{"compound": "strontium-doped Hf0.75Zr0.25O2, monoclinic P21/c polymorph, 6.25% cation-site substitution, 3.12% of O sites vacant as compensation", "system": "zero stress, one Hf23Zr7Sr2O62 special quasirandom structure (SQS)", "method": "r2SCAN meta-GGA", "remark": "not checked against measurements", "total energy difference with respect to the polar Pca2_1 polymorph [meV per formula unit]": -33.0}
{"compound": "non-polar orthorhombic (Pbcn) HfO2 with La on 12.5% of the cation sites and compensating vacancies on 3.12% of the O sites, with the dopants filling adjacent cation planes in turn, normal to the polar phase's c axis", "system": "stress-free, Hf28La4O62 cell", "method": "r2SCAN+rVV10", "remark": "not checked against measurements; the polar phase is strongly distorted", "total energy difference with respect to the polar Pca2_1 polymorph [meV per formula unit]": 75.4}
{"compound": "tetragonal P42/nmc Hf0.5Zr0.5O2 with Sr and Nb substituting 6.25% and 12.5% of the cations, respectively", "system": "zero stress, one Hf13Zr13Nb4Sr2O64 special quasirandom structure (SQS)", "method": "DFT (PBEsol)", "remark": "the same calculation in r2SCAN+rVV10 missed its lab check; the tetragonal cell is distorted, and is tetragonal only on average", "total energy difference with respect to the polar Pca2_1 polymorph [meV per formula unit]": 10.9}
{"compound": "antipolar orthorhombic Pbca HfO2 with cation fractions of 3.12% aluminum and 3.12% phosphorus", "system": "zero stress, one Hf30AlPO64 special quasirandom structure (SQS)", "method": "HSE06 on r2SCAN+rVV10 geometries", "remark": "not checked against measurements; a more distorted form of the stress-free polar phase is lower", "total energy difference with respect to the polar Pca2_1 polymorph [meV per formula unit]": 2.5}